Q: What does r²SCAN give for the (011̄2) surface of Th₃C₂N (P3̄m1, No. 164)?
A: The surface energy is 0.95 J/m2.

Task: estimate the r2SCAN+rVV10 result for TlSi₂P₃ (P4̄m2, No. 115).
Answer: net moment 0.00 μB/atom

Task: estimate the LDA result for CoSn₁₇Se₃₅F (Cm, No. 8).
Answer: volume 24.0 Å³/atom

Q: What does GGA-PBE give for the (101) surface of BaPtCd (Pnma)?
A: The work function is 2.31 eV.

Q: What does an optimally tuned hybrid (PBE-based) give for ZnIr2Se4 (Fd-3m)?
A: The tuned share of exact exchange at short range is 13.2 % and the spread of the Wannier function that it's tuned on is 1.42 Å².

Task: estimate the r²SCAN result for Gd2Mg2Ni2Cd (Cmmm).
Answer: net moment 0.00 μB/atom

Q: What does optB86b-vdW give for GaAlPSe (R3m, No. 160)?
A: The volume is 22.7 Å³/atom.

Q: What does the study of a defect (r2SCAN, against HSE06's band edges) give for the point defect Hᵢ in PaO(PO₄) (C2/c, No. 15)?
A: The defect's formation energy in mid-gap, under the growth that favours it is 0.19 eV.

Task: estimate the r²SCAN result for Sr₂Cu₂O₅ (P4/mmm, No. 123).
Answer: net moment 0.00 μB/atom

Q: What does r²SCAN give for HfO2: polar orthorhombic HfO2 with 1 O, 1 Zr and 1 H added, and 1 Hf removed, in charge state −2, structure 6d1573?
A: The energy from the start is -0.01 eV.

Q: What does r²SCAN give for CsPd₂Ag (R3̄m, No. 166)?
A: The volume is 22.3 Å³/atom.

Q: What does HSE (25% exact exchange, 33% in cubic BN) defect energies in mass action give for B-doped diamond (C) with a dopant concentration of 10^20.05 cm⁻³, annealed at 600 °C after growth at 1700 °C and a hydrogen pressure of 10^−1 bar (remark: hydrogen from H2 or its compound with the anion, whichever gives it the lower chemical potential; an upper limit)?
A: The log10 of the compensating charge per cm³ is 12.

Experimentally, YCl3 (C2/m) has a density of 2.67 g/cm³.
Task: estimate the r2SCAN+D4 result for YCl3 (Cmcm).
Answer: density 3.36 g/cm³ and energy above competing phases -841 meV/atom

Q: What does r²SCAN give for KVO₃·H₂O (P2₁/m, No. 11)?
A: The volume is 12.9 Å³/atom.

Task: estimate the PET-MAD result for the (1 0 0) surface of LuNi₃Ru₃P₄ (Pm, No. 6).
Answer: transition-state energy for splitting CO by a learned potential, which relaxed the structures 1.42 eV, adsorption energy of whole CO by a learned potential, which relaxed the structures -1.92 eV and energy of CO's fragments side by side by a learned potential, which relaxed the structures 0.56 eV

Task: estimate the HSE result for KZnP (P6₃/mmc, No. 194).
Answer: calculated least direct gap 1.76 eV

Task: estimate the r²SCAN result for ThInPo (I4/mmm, No. 139) (species: H2O).
Answer: energy given off on taking up H2O 5.09 eV per molecule and mass that the first step takes up as H2O 0.5 %

Q: What does r²SCAN give for HoRh₃C (Pm3̄m, No. 221)?
A: The energy of formation is -0.59 eV/atom.

Task: estimate the GGA-PBE result for the (1 0 0) surface of rock-salt LaAs (Fm3̄m, No. 225).
Answer: work function 3.70 eV

Task: estimate the r²SCAN result for GdIrSn (P6̄2m, No. 189).
Answer: largest atomic moment 7.10 μB, magnetisation 1.32 T, size of the spin polarisation at Fermi level 1 % and lead of parallel spins over the best other order 4 meV per magnetic atom

Task: estimate the GGA-PBEsol result for the cation-first junction between CdS and underlying GaInAs₂ held at +0% strain.
Answer: size of the barrier's strain 0.850 %

Task: estimate the GGA-PBE result for Cs2LiPt3Ga4 (I4/mmm).
Answer: density 6.32 g/cm³, energy above competing phases 16 meV/atom, cohesive energy 3.50 eV/atom and states at Fermi level 0.36 per eV per atom

Task: estimate the r²SCAN result for YNiRuGe₂ (I4̄m2, No. 119).
Answer: energy of formation -0.69 eV/atom

Task: estimate the r²SCAN result for Mn5Si3-type Zr5Si3 (P63/mcm).
Answer: net moment 0.00 μB/atom

Task: estimate the r²SCAN result for Na₂SnO₂ (C2/m, No. 12).
Answer: electronic permittivity by r2SCAN 4.09

Q: What does r²SCAN give for ZrGa₂ (Cmmm, No. 65)?
A: The energy of formation is -0.62 eV/atom.

Q: What does HSE06+D3 give for HfBrCl (R3m, No. 160)?
A: The calculated least direct gap is 2.20 eV and the density is 7.60 g/cm³.

Q: What does r2SCAN+rVV10 give for 2H-TaSe₂ (P6₃/mmc, No. 194)?
A: The energy of formation is -0.94 eV/atom.

Q: What does the study of a defect (r2SCAN, along one configuration coordinate) give for the point defect Ge_As in orthorhombic As₂O₅?
A: The defect's Huang-Rhys factor is 20.3.

Q: What does r2SCAN+rVV10 give for TlCaI₃ (Pnma, No. 62)?
A: The volume is 38.7 Å³/atom.

Task: estimate the r²SCAN result for MgIn₂Se₄ (I4̄, No. 82).
Answer: calculated least direct gap 1.89 eV

Q: What does GGA-PBE give for Th₃Ni₄ (Immm, No. 71)?
A: The density is 10.84 g/cm³, the energy above competing phases is -2 meV/atom, the cohesive energy is 5.87 eV/atom and the states at Fermi level is 0.81 per eV per atom.